Computed values

- rhombohedral As2IrLa (R-3m, rhombohedral), neutral vacant iridium site, 32-atom cell: BEEF-vdW calculated gap between filled and empty levels 0.000 eV
- trigonal In2La3Zn (P-3m1, trigonal): HSE06 density of states within about 0.4 eV of the Fermi level 0.637 states/eV per atom
- monoclinic Ge3Te4 (C2/m, monoclinic), (010) slab, 9.9 Å film: r2SCAN calculated band gap 0.0 eV
- MgHf2C (R-3m): r2SCAN energy of formation -0.6 eV/atom